- Sc₅Mg₂Cu₂Ag (P4/mbm): r2SCAN distance between the nearest scandium and copper atoms 2.62 Å, distance between the nearest scandium and silver atoms 2.91 Å, distance between the nearest magnesium and copper atoms 3.07 Å
- CuPt₄S₈ (R-3m): r2SCAN distance between the nearest platinum and sulfur atoms 2.38 Å, distance between the nearest copper and sulfur atoms 2.52 Å
- C₁₀H₈Cl₂I₂N₂Pt (C2/c): r2SCAN+rVV10 distance between the nearest hydrogen and carbon atoms 1.08 Å, distance between the nearest nitrogen and carbon atoms 1.35 Å, C–C nearest-neighbor distance 1.38 Å, distance between the nearest nitrogen and platinum atoms 2.01 Å, distance between the nearest carbon and iodine atoms 2.09 Å, distance between the nearest platinum and chlorine atoms 2.30 Å
- Rh₅Zn₄Ge (P4/mmm): r2SCAN distance between the nearest rhodium and zinc atoms 2.55 Å, distance between the nearest rhodium and germanium atoms 2.56 Å
- Ca₅Sn₂Sb (I4/mcm): r2SCAN Sn–Sn nearest-neighbor distance 2.93 Å, distance between the nearest calcium and tin atoms 3.21 Å, distance between the nearest calcium and antimony atoms 3.42 Å
- ZnRh₅S₈ (F-43m): r2SCAN distance between the nearest rhodium and sulfur atoms 2.34 Å, distance between the nearest zinc and sulfur atoms 2.35 Å
- KBa₃RhO₆ (R-3c): r2SCAN distance between the nearest rhodium and oxygen atoms 2.01 Å, distance between the nearest potassium and oxygen atoms 2.61 Å, distance between the nearest barium and oxygen atoms 2.71 Å
- Zr₁₂Al₃Sb (Pmmm): r2SCAN Zr–Zr nearest-neighbor distance 2.72 Å, distance between the nearest zirconium and aluminum atoms 3.08 Å, distance between the nearest zirconium and antimony atoms 3.12 Å
- HoICl₂ (C2/m): r2SCAN+rVV10 distance between the nearest holmium and chlorine atoms 2.62 Å, distance between the nearest holmium and iodine atoms 3.00 Å
- CaRh₂Sn₂ (I4/mmm): r2SCAN distance between the nearest rhodium and tin atoms 2.58 Å, distance between the nearest calcium and tin atoms 3.42 Å
- Li₂Mg₃PaSe₆ (C2/m): r2SCAN distance between the nearest magnesium and selenium atoms 2.75 Å, distance between the nearest lithium and selenium atoms 2.81 Å, distance between the nearest protactinium and selenium atoms 2.84 Å
- Yb₂PI (R-3m): r2SCAN+rVV10 distance between the nearest ytterbium and phosphorus atoms 2.79 Å, distance between the nearest ytterbium and iodine atoms 3.24 Å
- Li₂CdHfF₈ (I-4): r2SCAN distance between the nearest lithium and fluorine atoms 1.87 Å, distance between the nearest hafnium and fluorine atoms 2.07 Å, distance between the nearest cadmium and fluorine atoms 2.27 Å
- Y₂Co₂B₂C (C2/m): r2SCAN distance between the nearest cobalt and carbon atoms 1.78 Å, distance between the nearest cobalt and boron atoms 1.99 Å, distance between the nearest yttrium and carbon atoms 2.47 Å
- Ca2Ir3Ge (R-3m): r2SCAN distance between the nearest iridium and germanium atoms 2.58 Å, distance between the nearest calcium and iridium atoms 3.00 Å
- NaZn₂(SeO₃)₂(OH) (Pnma): r2SCAN distance between the nearest hydrogen and oxygen atoms 0.97 Å, distance between the nearest selenium and oxygen atoms 1.70 Å, distance between the nearest zinc and oxygen atoms 2.03 Å, distance between the nearest sodium and oxygen atoms 2.29 Å
- ZrPd₄Au₇ (P-1): r2SCAN distance between the nearest zirconium and palladium atoms 2.80 Å, distance between the nearest palladium and gold atoms 2.81 Å, Au–Au nearest-neighbor distance 2.83 Å
- Li₂Sn₅Cl₁₂ (C2/m): r2SCAN+rVV10 distance between the nearest lithium and chlorine atoms 2.39 Å, distance between the nearest tin and chlorine atoms 2.63 Å
- Tl2Zn2CrSe4 (C2/m): r2SCAN+rVV10 distance between the nearest zinc and selenium atoms 2.42 Å, distance between the nearest chromium and selenium atoms 2.59 Å, distance between the nearest thallium and selenium atoms 3.28 Å
- Ca₂La₂Rh₃ (R-3m): r2SCAN distance between the nearest lanthanum and rhodium atoms 2.93 Å, distance between the nearest calcium and rhodium atoms 3.10 Å
- MnFeGa (I4mm): r2SCAN distance between the nearest iron and gallium atoms 2.55 Å, distance between the nearest manganese and iron atoms 2.58 Å
- Ca₂PuI₆ (C2/m): r2SCAN+rVV10 distance between the nearest calcium and iodine atoms 3.13 Å, distance between the nearest plutonium and iodine atoms 3.20 Å
- C₃₂H₁₆Cl₂GeN₈ (P-1): r2SCAN+rVV10 distance between the nearest carbon and hydrogen atoms 1.08 Å, distance between the nearest carbon and nitrogen atoms 1.32 Å, C–C nearest-neighbor distance 1.39 Å, distance between the nearest germanium and nitrogen atoms 1.95 Å, distance between the nearest germanium and chlorine atoms 2.30 Å
- FeO(SO₄) (C2/c): r2SCAN+U distance between the nearest sulfur and oxygen atoms 1.46 Å, distance between the nearest iron and oxygen atoms 1.79 Å
- La5Ge2As (I4/mcm): r2SCAN Ge–Ge nearest-neighbor distance 2.96 Å, distance between the nearest lanthanum and germanium atoms 3.10 Å, distance between the nearest lanthanum and arsenic atoms 3.34 Å
- Er₅Au₂Bi (I4/mcm): r2SCAN distance between the nearest erbium and gold atoms 2.96 Å, distance between the nearest erbium and bismuth atoms 3.23 Å
- Ti₆As₂O (C2/m): r2SCAN distance between the nearest titanium and oxygen atoms 2.11 Å, distance between the nearest titanium and arsenic atoms 2.55 Å
- Cr₂Ni₁₃ (P-1): r2SCAN Ni–Ni nearest-neighbor distance 2.44 Å, distance between the nearest chromium and nickel atoms 2.47 Å
- Ti₆MoIn (R-3m): r2SCAN distance between the nearest titanium and molybdenum atoms 2.61 Å, Ti–Ti nearest-neighbor distance 2.70 Å, distance between the nearest titanium and indium atoms 2.92 Å
- CrSiTe₄ (C2/m): r2SCAN+rVV10 distance between the nearest chromium and tellurium atoms 2.69 Å, distance between the nearest silicon and tellurium atoms 2.69 Å
- RbPrNb₂O₇ (Imma): r2SCAN distance between the nearest niobium and oxygen atoms 1.77 Å, distance between the nearest praseodymium and oxygen atoms 2.35 Å, distance between the nearest rubidium and oxygen atoms 2.89 Å
- Hf₄In₂BN (P-3m1): r2SCAN distance between the nearest hafnium and nitrogen atoms 2.26 Å, distance between the nearest hafnium and boron atoms 2.31 Å, distance between the nearest hafnium and indium atoms 3.10 Å